Calculated properties

RPBE//rev-vdW-DF2 predicts that removal of the CH3NC(CH3)NCH2 ligand from adsorbed Ru(CH3NC(CH3)NCH2) on Ru(0001) to form Ru* + CH3NC(CH3)NCH2* has an activation energy from the adsorbed reactant of 0.81 eV.